First-principles data

According to r2SCAN, A-site-ordered perovskite Fe4Cu3ErO12 has a mean combined spin moment of each Fe atom and the polarization it induces of 4.62 μB. At the r2SCAN level, GaPt6Mo (space group #123) shows a mean combined spin moment of each Mo atom and the polarization it induces of 1.2 μB.